DFT results

Task: estimate the PET-OMat-S (machine-learned potential) result for orthorhombic TaNi₅ (Cmmm, #65).
Answer: lowest Γ-point phonon frequency excluding acoustic modes (imaginary reported as negative) 146.9 cm⁻¹

Q: What does rVV10 give for LiSr2AgO4 (P4/mmm) (+3% uniaxial strain along [001])?
A: The lowest Γ-point phonon frequency excluding acoustic modes (imaginary reported as negative) is 86.80 cm⁻¹.

Task: estimate the DFT-PBEsol result for In2AlP2As (P3m1) (remark: doubtful).
Answer: total (electronic + ionic) dielectric constant 13.5

Task: estimate the WC result for Ag5InGe (P4/mmm) (remark: doubtful: it includes the strain energy of another functional's geometry).
Answer: ΔH_f 0.08 eV/atom

Task: estimate the vdW-DF3-opt1 result for orthorhombic In₃AlSb₃As (Pmm2, #25).
Answer: volume 31.7 Å³ per atom

Task: estimate the LAK result for orthorhombic Hf₂Mo (Cmcm, #63) (ε_[010] = +1%, uniaxial).
Answer: DOS near E_F (about ±0.2 eV) 1.043 states/eV per atom

Q: What does HSEsol give for rhombohedral BaVO₂ (R-3m, #166) (remark: not the ground state)?
A: The max. atomic spin moment m_s is 2.344 Bohr magnetons.

Task: estimate the mBEEF result for rhombohedral Sr₂AsPS₆ (R3, #146) (remark: doubtful: it includes the strain energy of another functional's geometry).
Answer: ΔH_f -1.09 eV/atom

Q: What does rev-vdW-DF2 give for SrAg2GeSi (I4mm)?
A: The DOS near E_F (about ±0.2 eV) is 0.301 states/eV per atom.

Task: estimate the sX-LDA result for rhombohedral Be₂Zn₂Se₃Te (R3m, #160).
Answer: calculated smallest valence-to-conduction band gap at the same k-point 1.698 eV

Task: estimate the DFT-PBEsol result for monoclinic Mg₄GeSe₂S₃ (Cm, #8) (remark: doubtful).
Answer: total (electronic + ionic) dielectric constant 49.4

Q: What does B1WC give for tetragonal In₂ZnGeN₄ (I-4, #82)?
A: The calculated bandgap energy is 1.43 eV.